{"formula": "tungsten mononitride (WN)", "sg": "P63/mmc", "case": "indium at the tungsten position (site 2 of 2), 1 of 16 replaced", "xc": "PBE", "near-Fermi-level density of states (DOS, window half-width ≈ 0.4 eV) [states/eV per atom]": 0.316}
{"formula": "Al1 Au1 Ga1(110) slab", "sg": "F-43m", "case": "d_slab = 6.4 Å", "xc": "PBEsol", "mean nearest-neighbour distance [Å]": 2.607, "z_max − z_min of the slab's atomic positions [Å]": 4.597, "closest atom–atom distance [Å]": 2.587}
{"formula": "NbWTe4", "sg": "P-6m2", "case": "neutral W-on-Nb antisite, 24-atom cell, from the pure elements", "xc": "rev-vdW-DF2", "energy of formation [eV]": 1.05}
{"formula": "Pb1 Zn1", "sg": "Pm-3m", "xc": "r²SCAN", "remark": "doubtful", "near-Fermi-level density of states (DOS, window half-width ≈ 0.4 eV) [states/eV per atom]": 0.452}
{"formula": "K1 Rb1 Se3", "sg": "Cm", "xc": "PET-OMat-S+D3(BJ) (machine-learned potential)", "formation energy [eV atom⁻¹]": -0.83}
{"formula": "Ge4 Se1 Sn1 Te4(11-20) slab", "sg": "R3m", "case": "d_slab = 8.4 Å", "xc": "r²SCAN", "ionization energy [eV]": 4.95}
{"formula": "indium(III) nitride (InN)", "sg": "F-43m", "case": "tin at the indium position, 1 of 16 replaced", "xc": "PBE", "substitution energy [eV]": -0.01}
{"formula": "BiSbSeTe2", "sg": "Pm", "xc": "r2SCAN+D3(BJ)", "remark": "doubtful: it includes the strain energy of another functional's geometry", "formation energy [eV atom⁻¹]": -0.24}
{"formula": "monoclinic zirconium oxide(010) slab", "case": "d_slab = 10.5 Å", "xc": "PBE", "ionization energy [eV]": 3.62}
{"formula": "Bi2Sb4Te9", "sg": "C2/m", "case": "sheet, 1 layer", "xc": "PBE+D3(BJ)", "mean nearest-neighbour distance [Å]": 3.029, "geometric thickness (center to center of the outermost atoms) [Å]": 7.585, "length of lattice vector a [Å]": 4.270, "b lattice parameter [Å]": 22.24}
{"formula": "ordered In0.5Ga0.5Se", "sg": "P63mc", "xc": "optB88-vdW", "harmonic mean of the directional hole effective masses [m_e]": 0.122}
{"formula": "Mg3 S2 Se1", "sg": "R3", "xc": "r²SCAN", "length of lattice vector a [Å]": 7.075, "unit-cell parameter c [Å]": 19.69}
{"formula": "ordered MgSe0.25Te0.75(11-20) slab", "sg": "P3m1", "case": "d_slab = 9.0 Å", "xc": "PBE", "surface energy γ [J/m2]": 0.28}
{"formula": "Zr2CN", "sg": "R-3m", "case": "neutral C vacancy, 28-atom cell", "xc": "r²SCAN", "near-Fermi-level density of states (DOS, window half-width ≈ 0.4 eV) [states/eV per atom]": 0.258}
{"formula": "Cd1 Mg2 O6 Zn3", "sg": "P3m1", "case": "neutral oxygen vacancy (site 4 of 6), supercell size: 36 atoms, reference: pure elements", "xc": "MACE-MPA-0 (machine-learned potential)", "energy of formation [eV]": 4.31}
{"formula": "Mo2 Nb2 Se5 Te3", "sg": "Pm", "xc": "PBE", "near-Fermi-level density of states (DOS, window half-width ≈ 0.4 eV) [states/eV per atom]": 0.435}